DFT results

| crystal | symmetry | system | functional | remark | result |
|---|---|---|---|---|---|
| Nb₃Ru₅Ni₄ intermetallic | Pmmm, orthorhombic | - | MACE-MPA-0 (machine-learned potential) | - | ΔE_f -0.20 eV/atom |
| magnesium nickel antimonide MgNi₄Sb₂ | R3̄m, rhombohedral | - | MS1 | doubtful: it includes the strain energy of another functional's geometry | ΔE_f -0.11 eV/atom |
| NbCoNO | P4/nmm, tetragonal | - | r2SCAN | - | volumetric mass density 8.088 g cm⁻³; average nearest-neighbor distance ⟨d_NN⟩ 2.090 Å; cell length a 3.274 Å; c 6.965 Å; mean distance between the cobalt site and the 8 closest atoms 2.191 Å |
| KNiGaF6 | P312 | spins up-up-down | r2SCAN | - | net magnetization 0.07 μ_B/atom |
| Ba₃ZnP₂O | P4/mmm, tetragonal | - | HLE17 | - | hole effective mass m_h* harmonically averaged over directions 0.526 mₑ |
| Zn₆SSeTe₄ | Cm, monoclinic | - | PET-MAD-S 1.6 (machine-learned potential) | - | cell volume per atom 26.8 Å³ per atom |
| TaFeRh₆ intermetallic | P4/mmm, tetragonal | - | SevenNet-l3i5 (machine-learned potential) | - | ΔE_f -0.32 eV/atom |
| AlB2-type VB2 | P6/mmm | - | PET-OMat-S (machine-learned potential) | - | minimum optical phonon frequency ω_min at the Γ point (imaginary modes negative) 457.9 cm⁻¹ |
| VW8 | I4/mmm | - | BEEF-vdW | - | DOS within ~0.2 eV of E_F 0.408 states/eV per atom |
| Ag₆Co intermetallic | R3̄, rhombohedral | - | PBEsol | - | cell volume per atom 15.9 Å³ per atom |
| Si₂H₂Cl₄ | P2₁/c, monoclinic | lattice fixed to that of Ge₂H₂Cl₄ | HSE06 | doubtful | hole effective mass m_h* harmonically averaged over directions 4.588 mₑ |
| Ag3ZrSe4 | Pc | - | PET-OMat-S (machine-learned potential) | - | cell volume per atom 28.3 Å³ per atom |
| Pd₂Si₅GeP₄ | P1, triclinic | ε_[010] = -1.5%, uniaxial | PBEsol | - | cell volume per atom 17.0 Å³ per atom |
| FrKLaAgCl₆ | F4̄3m, cubic | - | r2SCAN | - | ΔE_f -2.10 eV/atom |
| Na₂AlBO₄ | I4̄, tetragonal | - | PBEsol | - | G_H 56.88 GPa; E_Hill 144.7 GPa; elastic tensor component C11 222.5 GPa; elastic tensor component C12 42.60 GPa; elastic tensor component C13 84.29 GPa |
| potassium telluride K₂Te₅ | C2/m, monoclinic | - | LDA | - | cell volume per atom 34.5 Å³ per atom |